HSE12s gives Ti3Au (P4/mmm) (+2% biaxial strain in the (001) plane, other dimensions held) a lowest zone-centre optic mode frequency (negative when imaginary) of 94.54 cm⁻¹. N12 gives IrCd$_2$ (Fm$\bar{3}$m) a lowest zone-centre optic mode frequency (negative when imaginary) of 140.5 cm⁻¹.